According to RPBE ΔSCF on r²SCAN+rVV10 geometries, a surface W atom (bonded to H and 10 W, and to C and Si of the adsorbate; 0.1 Å above the adsorbate-free surface's top heavy atom; one of 2 alike) beside reacted SiMe3Cl (split into C3H9Si (on W) and Cl (on W)) on adsorbate-free W(110) (surface coverage 0.88 nm⁻²) (remark: its lab check passed, but had no case like this; other products may be lower) has a W 4f7/2 BE (vs. EF, one-point calibration to experiment) of 31.33 eV and a W 4f7/2 relative binding energy (substrate line set to zero) of -0.07 eV.